{"compound": "rearranged form of amorphous HfO2 with F, then modified (O replaced by 2 F: 1.7 per nm²)", "system": "recoil ejection of HfF from the surface, outward-normal kick to HfF (5× Hf-O, 2× Hf-F surface bonds, Hf at −3.35 Å relative to the highest atom), 1.19 nm² cell area, 0 K, one trajectory, 18.64 eV recoil, fragment comprising the kicked atoms and ligands that remained bound to them, less any that dissociated", "method": "r2SCAN molecular dynamics", "remark": "may be off, as the trajectory didn't conserve energy well; a learned potential made the glass", "force pulling the departing fragment back (at 13.77 fs) [eV/Å]": 6.11, "force pulling the departing fragment back (at 25.37 fs) [eV/Å]": 6.72, "force pulling the departing fragment back (at 39.99 fs) [eV/Å]": 6.03, "force pulling the departing fragment back (at 57.12 fs) [eV/Å]": 2.06, "force pulling the departing fragment back (at 76.79 fs) [eV/Å]": 3.32, "force pulling the departing fragment back (at 96.63 fs) [eV/Å]": 4.04}